First-principles data

With r²SCAN+U, we obtain for SrLaCrSnO6 (Pc) a hole effective mass along the b axis of 3.3 m0, a hole effective mass at 3 degrees from the crystallographic a direction of 3.4 m0 and a mh at 3° to the (001) plane normal of 4.9 m0.
With r²SCAN+U, we obtain for LiCuCrF6 (C2/c) a mh at 9° to the (001) plane normal of 5.9 m0, a hole effective mass along the b axis of 7.6 m0 and a hole effective mass at 9 degrees from the crystallographic a direction of 15 m0.